First-principles data

We ran rigid-ion Morse (force field) on monoclinic SnZnO3 [No. 8] (remark: without LO-TO splitting) and found that its highest-frequency Γ mode without LO–TO splitting is 828 cm^-1.

When trigonal Sn2SiGe3 [No. 156] (under biaxial strain of +1.5% in the (0001) plane) is calculated with GFN1-xTB (tight binding), the volume is 27.0 Å³ per atom.